DFT results

When the etch step (*Si)SiCl3 + H2O(g) → *SiH + SiCl3(OH)(g) (H2O breaking the last Si-Si back bond) on (111) surface of silicon with every outermost atom terminated by a single hydrogen atom (periodic slab with a lateral area of 1.15 nm²) is calculated with HSE06-D3(BJ)//r2SCAN+rVV10 with a ωB97M-V cluster correction (remark: not checked against measurements), the adsorption energy before reaction (negative if bound) is -0.18 eV, the reaction energy (from the separated reactants to the separated products) is -0.55 eV, the reaction energy (from the separated reactants to the adsorbed products, before desorption) is -0.92 eV and the desorption energy of the gaseous product is 0.36 eV.